Computed values

| Formula | System | Functional | Remark | avg. cation Bader charge, cation plane no. 7 [e] | avg. cation Bader charge, cation plane no. 8 [e] |
|---|---|---|---|---|---|
| a shorted capacitor of polar (Pca21) Hf0.5Zr0.5O2 (001) between O-ended RuO2(100) electrodes | 8 cation planes thick, ordered alloy, rutile RuO2 strained to fit the film, abrupt single-domain model, polarization counted from cubic fluorite, with 1/2 O added and 1/2 H added for each outermost cation at its top interface, polarized toward the top interface, planes counted from the interface that the polarization points away from | r²SCAN+rVV10 | not checked against measurements | 2.66 | 2.65 |